DFT results

Calculations on Ti3Ru2Cu [P4/mmm] with DFT-r2SCAN yield a density of states within about 0.4 eV of the Fermi level of 0.639 states/eV per atom.
With DFT-r2SCAN, we obtain for In4Sn4BiSb3 [Pm] a density of states within about 0.4 eV of the Fermi level of 0.386 states/eV per atom and an energy relative to the P3m1 order of 0.199 meV/atom.
Calculations on HfMo2VO8 [C222] with SCAN (remark: not the ground state) yield a density of states within about 0.4 eV of the Fermi level of 0.438 states/eV per atom, a spin polarisation near the Fermi level of 96.12 % and a largest spin moment on one atom of 1.605 μB.
With r²SCAN+rVV10, we obtain for HfCr2AlC2 [P6_3/mmc] a density of states within about 0.4 eV of the Fermi level of 0.415 states/eV per atom, a spin polarisation near the Fermi level of 44.23 % and a largest spin moment on one atom of 1.959 μB.